Calculated properties

1. monoclinic ordered In1.5Ga0.5Al2NP3 in Cm, No. 8: GFN1-xTB (tight binding) (remark: doubtful: it includes the strain energy of another functional's geometry) energy of mixing from In2Al2NP3 and Ga2Al2NP3 in the P3m1 structure -3.478 meV/atom
2. monoclinic Al2GaInNP3 in Cm, No. 8: PBEsol energy of mixing from In2Al2NP3 and Ga2Al2NP3 in the P3m1 structure -2.243 meV/atom